DFT results

Calculations on SnGeCO6 (P312, #149) with revPBE0 yield a calculated bandgap energy of 3.53 eV.